Computed values

Task: estimate the ωB97M-V//ωB97X-D3(BJ) result for the gas-phase ion-pair formation e⁻ + Y(iPr)Cl2 → YCl2⁻ + iPr⁺ + e⁻ (remark: not checked against measurements).
Answer: thermochemical threshold energy at 0 K 8.31 eV

Q: What does r²SCAN+rVV10 give for cleavage on the (10-10) plane of SnS2 in P-3m1 (1T polytype, cut between atomic planes 1.06 Å apart, with S outermost on both sides)?
A: The traction (at a rigid opening of 1.05 Å) is 8.26 GPa, the traction (at a rigid opening of 1.4 Å) is 5.32 GPa, the traction (at a rigid opening of 1.9 Å) is 2.90 GPa, the traction (at a rigid opening of 2.6 Å) is 1.42 GPa and the traction (at a rigid opening of 3.6 Å) is 0.55 GPa.

Task: estimate the r²SCAN ΔSCF on r²SCAN+rVV10 geometries result for a Zr atom (in C6H18N3Zr; bonded to 3 N, and to 2 O of the surface) of the adsorbed product of the step Zr(NMe2)4 → Zr(NMe2)3* + NMe2* on bare wurtzite ZnO(10-10) surface (adsorbed at a surface density of 0.75 × 10¹⁴ per cm²) (remark: its lab check passed, but had no case like this; its calibration, in a metal, may not carry over; the product may have lower forms; less sure for a transition metal in a compound).
Answer: core-level Zr 3d5/2 binding energy (from the vacuum level of the adsorbate-free surface, calibrated to one measured line) 186.55 eV

Q: What does HSE06 on r²SCAN geometries give for an In atom (bonded to 6 O at 2.12 to 2.38 Å) in amorphous In-Ga mixed oxide with a molar In-to-Ga ratio of 3:1 (sample 5, generated by quenching, no defect introduced) (remark: such values missed their lab check, which had only other elements; a learned potential made the glass)?
A: The quadrupole coupling C_Q of ¹¹⁵In is -185 MHz.